At the r2SCAN meta-GGA level, RhPdAuSn (Pmmm) shows a minimum Pd–Au interatomic distance of 2.78 angstrom and a minimum Rh–Sn interatomic distance of 2.78 angstrom.